Calculated properties

We ran PBE on trigonal Ba3Zr2TiO9 (P-3m1, No. 164) and found that its heat of formation is -3.25 eV per atom.
When monoclinic HfV3Si4 (Pm, No. 6) is calculated with rev-vdW-DF2, the heat of formation is -0.44 eV per atom.
We ran MACE-MPA-0 (machine-learned potential) on orthorhombic La3Ge2N3O4 (Immm, No. 71) and found that its heat of formation is -1.90 eV per atom.
When hexagonal AlBN2 (P-6m2, No. 187) is calculated with PET-OMat-S (machine-learned potential) (remark: doubtful: it includes the strain energy of another functional's geometry), the heat of formation is -0.46 eV per atom.
When AlGaNSb (Pc) is calculated with PBE, the heat of formation is -0.26 eV per atom.
We ran r2SCAN+D3(BJ) on tetragonal Hf2CO2 (I4/mmm, No. 139) and found that its heat of formation is -1.45 eV per atom.
We ran PBE on orthorhombic ordered MnIrSn0.5Si0.5 (Pmn2_1, No. 31) and found that its heat of formation is -0.23 eV per atom.
We ran PBE on tetragonal Li2VSbO6 (P4/m, No. 83) and found that its heat of formation is -1.82 eV per atom.
When tetragonal Hf2TiVN4 (P4mm, No. 99) is calculated with PBEsol, the heat of formation is -1.73 eV per atom.
We ran r²SCAN on orthorhombic BaCrSTe (Pmm2, No. 25) (remark: doubtful: it includes the strain energy of another functional's geometry) and found that its heat of formation is -1.33 eV per atom.
We ran LDA on tetragonal ordered InAs0.5Sb0.5 (P-4m2, No. 115) and found that its heat of formation is -0.14 eV per atom.
When orthorhombic Ru2PtNi (Pmmm, No. 47) is calculated with PBEsol, the heat of formation is 0.11 eV per atom.